an O vacancy with added 2 F near the interface of amorphous SiO2 on amorphous InGaZnO4 (model 2), 0.5 Å into the amorphous InGaZnO4 from interface 2
functional: HISS
remark: one site in one model; the defect moves or rebonds away from this site; a lower structure may be missing; not checked against measurements
defect passivation energy, F<sub>2</sub> molecule reference, mid-gap Fermi level of amorphous InGaZnO<sub>4</sub> (negative = energy released): -5.24 eV
energy change on passivating with 2 HF and liberating H<sub>2</sub> (negative if exothermic), E<sub>F</sub> at mid-gap of amorphous InGaZnO<sub>4</sub>: 0.84 eV

a Si dangling bond (backed by three C) with added F near the interface of SiO2 on the polar faces of 4H-SiC, 0.8 Å into the 4H-SiC from interface 1, the Si face, (0001), of 4H-SiC against SiO2
functional: HISS
remark: one site in one model; the site was built around H, so may be tight; a lower structure may be missing; not checked against measurements
ΔE<sub>rxn</sub> of passivation by atom exchange with molecular F<sub>2</sub> (< 0 if exothermic, mid-gap Fermi level in 4H-SiC): -5.22 eV
passivation reaction energy (negative if exothermic) from HF, releasing 1/2 H2 (Fermi level at mid-gap of 4H-SiC): -2.18 eV

an O vacancy with added 2 F near the interface of amorphous Al2O3 on amorphous InGaZn4O7, 6.4 Å into the amorphous InGaZn4O7 from interface 1
functional: HISS
remark: one site in one model; a lower structure may be missing; not checked against measurements
defect passivation energy, F<sub>2</sub> molecule reference, mid-gap Fermi level of amorphous InGaZn<sub>4</sub>O<sub>7</sub> (negative = energy released): -6.27 eV
energy change on passivating with 2 HF and liberating H<sub>2</sub> (negative if exothermic), E<sub>F</sub> at mid-gap of amorphous InGaZn<sub>4</sub>O<sub>7</sub>: -0.19 eV

O-deficient site (V_O) with added F close to the a-HfO<sub>2</sub>/a-InGaZnO<sub>4</sub> interface, 5.7 angstroms inside the HfO<sub>2</sub> (amorphous) from interface 1
functional: hybrid DFT (HSE06)
remark: one site in one model; a lower structure may be missing; not checked against measurements
defect passivation energy, F<sub>2</sub> molecule reference, mid-gap Fermi level of amorphous InGaZnO<sub>4</sub> (negative = energy released): -2.60 eV
ΔE<sub>pass</sub> for HF → passivated defect + 1/2 H<sub>2</sub>, E<sub>F</sub> at midgap of a-InGaZnO<sub>4</sub> (negative = exothermic): 0.30 eV

oxygen vacancy complexed with fluorine in the vicinity of the interface of amorphous Al<sub>2</sub>O<sub>3</sub> with bixbyite-type In<sub>2</sub>O<sub>3</sub>(001), 4.7 Å from interface 1, on the bixbyite In<sub>2</sub>O<sub>3</sub> side
functional: hybrid DFT (HSE06)
remark: one site in one model; not checked against measurements
energy change on passivation, with atoms drawn from or returned to molecular F<sub>2</sub> and the Fermi energy at the bandgap center of bixbyite-phase In<sub>2</sub>O<sub>3</sub> (negative if energy is released): -3.65 eV
passivation reaction energy (negative if exothermic) from HF, releasing 1/2 H2 (Fermi level at mid-gap of bixbyite In2O3): -0.74 eV

O-deficient site (V_O) with added F close to the a-HfO<sub>2</sub>/a-In<sub>2</sub>O<sub>3</sub> interface, 1.3 angstroms inside the In<sub>2</sub>O<sub>3</sub> (amorphous) from interface 1
functional: DFT (r2SCAN)
remark: one site in one model; a nearby site is lower; a lower state of another sort isn't counted; a lower structure may be missing; not checked against measurements
defect passivation energy, F<sub>2</sub> molecule reference, mid-gap Fermi level of amorphous In<sub>2</sub>O<sub>3</sub> (negative = energy released): -3.12 eV
ΔE<sub>pass</sub> for HF → passivated defect + 1/2 H<sub>2</sub>, E<sub>F</sub> at midgap of a-In<sub>2</sub>O<sub>3</sub> (negative = exothermic): -0.30 eV

Si dangling bond (backed by two Si and one O) with added F near the interface of La-doped HfO2/SiO2 on Si(001), 0.5 Å beneath the top (001) surface of Si in contact with SiO<sub>2</sub>, interface 1
functional: DFT (r2SCAN)
remark: one site in one model; the site was built around H, so may be tight; a lower structure may be missing; not checked against measurements
energy change on passivation, with atoms exchanged with F<sub>2</sub> molecules and the Fermi level at the centre of the silicon band gap (negative if energy is released): -5.45 eV
E(products) − E(reactants) for passivation by HF yielding 1/2 H<sub>2</sub>, with ε<sub>F</sub> at silicon midgap: -2.63 eV

V_O + 2 F near the a-Al<sub>2</sub>O<sub>3</sub>/a-InGaZnO<sub>4</sub> interface, 0.7 angstroms inside the InGaZnO<sub>4</sub> (amorphous) from interface 2
functional: hybrid DFT (HSE06)
remark: one site in one model; a lower structure may be missing; not checked against measurements
defect passivation energy, F<sub>2</sub> molecule reference, mid-gap Fermi level of amorphous InGaZnO<sub>4</sub> (negative = energy released): -5.64 eV
energy change on passivating with 2 HF and liberating H<sub>2</sub> (negative if exothermic), E<sub>F</sub> at mid-gap of amorphous InGaZnO<sub>4</sub>: 0.17 eV

DB_As + F (As back-bonded to 2 Ga and 1 In) near the Al<sub>2</sub>O<sub>3</sub>/In<sub>0.5</sub>Ga<sub>0.5</sub>As(110) interface, 0.6 Å into the In<sub>0.5</sub>Ga<sub>0.5</sub>As from interface 1, its upper (110) face against Al<sub>2</sub>O<sub>3</sub>
functional: HISS
remark: one site in one model; the defect moves or rebonds away from this site; the site was built around H, so may be tight; a lower structure may be missing; the passivant doesn't stay bonded at the defect; not checked against measurements
defect passivation energy with a reservoir of F<sub>2</sub> molecules and a mid-gap Fermi level in In<sub>0.5</sub>Ga<sub>0.5</sub>As (negative for an exothermic reaction): -4.26 eV
passivation reaction energy (negative if exothermic) from HF, releasing 1/2 H2 (Fermi level at mid-gap of In0.5Ga0.5As): -1.22 eV

F-decorated Ge dangling-bond defect (two Ge-Ge back bonds, one Ge-O back bond) close to the Ge(001)-Al<sub>2</sub>O<sub>3</sub> interface, 0.8 Å beneath the top (001) surface of Ge in contact with Al<sub>2</sub>O<sub>3</sub>, interface 1
functional: HISS
remark: one site in one model; the site was built around H, so may be tight; a lower structure may be missing; the passivant also bonds to other atoms; not checked against measurements
energy change on passivation, with atoms exchanged with F<sub>2</sub> molecules and the Fermi level at the centre of the germanium band gap (negative if energy is released): -4.29 eV
E(products) − E(reactants) for passivation by HF yielding 1/2 H<sub>2</sub>, with ε<sub>F</sub> at germanium midgap: -1.25 eV